DFT results

Task: estimate the LAK on r2SCAN geometries result for a Ga atom (bonded to 4 O; 3.68 Å from the defect) at an O vacancy (charge +2; the missing O was bonded to 3 Ga; nearest metals Ga at 2.3 Å, Ga at 2.3 Å, Ga at 2.5 Å, Ga at 3.1 Å and Ga at 3.1 Å) in amorphous Ga2O3 (remark: such values missed their lab check; a learned potential made the glass).
Answer: C_Q(⁷¹Ga) -17.6 MHz

Task: estimate the r2SCAN with semicore states result for a Ga atom (bonded to 5 O at 1.86 to 2.04 Å) (the higher in coupling of 2 such) in amorphous InGaZnO_x (In/Ga/Zn molar ratio 1/4/1) (defect-free, quenched sample 4) (remark: such values missed their lab check; a learned potential made the glass).
Answer: C_Q(⁷¹Ga) 24.0 MHz